formula	symmetry	theory	volume at 300 K with vibrations by r2SCAN+U [Å³ per atom]
MnCaO3	Pnma	r²SCAN+U, at 300 K with vibrations	10.44